Simulation summary

Q: What does HSE06 on r2SCAN geometries give for an O atom (bonded to 2 In and 1 Ga; 2.88 Å from the defect) at an O vacancy holding one H (charge +1; as H on metal; the missing O was bonded to 1 In and 3 Zn; nearest metals Zn at 1.8 Å, Zn at 2.0 Å, In at 2.2 Å, Zn at 2.6 Å and Ga at 3.3 Å) in InGaZnO4 with an amorphous structure (remark: such values missed their lab check; a learned potential made the glass)?
A: The C_Q(¹⁷O) is 5.11 MHz.